## α-cristobalite SiO2(101) with a single-silanol density of 4.9 nm⁻², reaction O-H* + SiMe3(NHSiMe3) → O-SiMe2(NHSiMe3)* + CH4 (first ligand exchange), simulation cell of area 1.63 nm²
r2SCAN+rVV10 results
remark: not checked against measurements
ΔE_ads of the pre-reaction complex (negative when bound): -0.95 eV
reaction energy from separated reactants to separated products: -2.13 eV
energy change on going from infinitely separated reactants to surface-bound products, before any desorb: -2.34 eV
E_des of the gas-phase product: 0.21 eV

## β-Si3N4(0001) terminated with 6.0 NH2/nm² and 6.0 NH/nm², etch step (*N)2SiF2 + CH2F2(g) → (*N)SiF3 + *N(CH2F) (CH2F2 breaking the Si-N back bond; once the site has reacted with 1 HF; the site also has a dative bond to *NH2), cell area 1.50 nm²
r2SCAN+rVV10 results
remark: not checked against measurements
ΔE_ads before reaction (negative if bound): -0.40 eV
reaction energy relative to the separated reactants: -0.21 eV

## Si(110) surface with each topmost Si atom bonded to one H atom, etch step (*Si)(*SiH)2SiCl + H2O(g) → (*Si)(*SiH)SiCl(OH) + *SiH2 (H2O breaking the Si-Si chain bond), in-plane cell area of 1.25 nm²
RPBE//r2SCAN+rVV10 results
remark: not checked against measurements
ΔE_ads prior to reaction (< 0 when bound): 0.00 eV
product energy relative to the separated reactants: 1.20 eV

## clean Si(001) 2×1, reaction GeH4(g) → GeH3* + H* (dissociative adsorption) at the two atoms of one dimer (bare Ge and bare Ge), surface supercell of 2.36 nm²
rev-vdW-DF2//r2SCAN+rVV10 results
remark: not checked against measurements
adsorption energy of the reactant before it reacts (negative values mean binding): -0.39 eV
reaction energy from separated reactants to product: -1.46 eV

## otherwise H-covered Ge(001)-2×1, reaction SiHCl3(g) → SiCl3* + H* (dissociative adsorption) at the two atoms of one dimer (bare Ge and bare Ge), 2.56 nm² cell
r2SCAN+rVV10 results
remark: not checked against measurements
adsorption energy of the reactant before it reacts (negative values mean binding): -0.41 eV
reaction energy from separated reactants to product: -1.90 eV

## clean Si(001)-2×1, with one C atom just under the site, reaction SiH4(g) → SiH3* + H* (dissociative adsorption) at the two atoms of one dimer (bare Si and bare Si), 2.36 nm² cell
rev-vdW-DF2//r2SCAN+rVV10 results
remark: not checked against measurements
adsorption energy of the reactant before it reacts (negative values mean binding): -0.36 eV
reaction energy from separated reactants to product: -2.20 eV

## bare wurtzite ZnO(10-10), reaction MoO2Cl2 → MoO2Cl* + Cl* (dissociative adsorption), 1.34 nm² cell
HSE06-D3(BJ)//r2SCAN+rVV10 results
remark: not checked against measurements
adsorption energy of the reactant before it reacts (negative values mean binding): -2.63 eV
reaction energy from separated reactants to product: -3.09 eV

## clean GaAs(110) surface, reaction AsH3(g) → AsH2* + H* (dissociative adsorption; AsH2 goes to the Ga atom and H to the As atom) at two top atoms that surface each other across a trough (bare Ga and bare As), surface supercell of 1.35 nm²
ωB97M-V//r2SCAN+rVV10 results
remark: not checked against measurements
adsorption energy of the reactant before it reacts (negative values mean binding): -0.67 eV
reaction energy from separated reactants to product: -0.42 eV

## ZrO2(-111) (monoclinic phase, bare surface), ligand transfer O* + SOCl2 → O-SOCl* + Cl*, which hands Cl to a top Zr atom (originally bonded to 6 O), cell area 1.33 nm²
rev-vdW-DF2//r2SCAN+rVV10 results
remark: not checked against measurements
ΔE_ads before reaction (negative if bound): -0.98 eV

## fluorinated α-Al2O3(0001) with 15.3×10¹⁴ F/cm², ligand transfer F* + Si(CH3)3(NMe2) → NMe2* + SiF(CH3)3, which hands NMe2 to a top Al atom (originally bonded to 3 O and 3 F), cell area 1.37 nm²
HSE06-D3(BJ)//r2SCAN+rVV10 results
remark: not checked against measurements
ΔE_ads before reaction (negative if bound): -0.59 eV
reaction energy from the separated reactants to the separated products, in the surface's lowest form found: 0.80 eV

## hydrogen-covered Si(001)-(2×1) surface, apart from the reaction site, with one arsenic atom in the nearest equivalent top-layer site that has no bond to the reaction site, reaction SiH2Cl2(g) → SiH2Cl* + Cl* (dissociative adsorption) at the two atoms of one dimer (bare Si and bare Si), no As–H bond, A = 2.36 nm²
r2SCAN+rVV10 results
remark: not checked against measurements
adsorption energy of the reactant before it reacts (negative values mean binding): -0.41 eV
reaction energy from separated reactants to product: -2.42 eV

## fluorine-terminated m-HfO2(-111) with a F surface density of 18.3 nm⁻², ligand transfer F* + Zn(C2H5)2 → C2H5* + ZnF(C2H5), which hands C2H5 to a top Hf atom (originally bonded to 5 F and 3 O), cell area 1.31 nm²
ωB97M-V//r2SCAN+rVV10 results
remark: not checked against measurements; the starting site has a lower form; the surface is metastable, as it has a lower form
ΔE_ads before reaction (negative if bound): -0.59 eV
reaction energy from the separated reactants to the separated products: 1.05 eV
E(adsorbed products) − E(separated reactants): -0.53 eV
desorption energy of the volatile product: 1.58 eV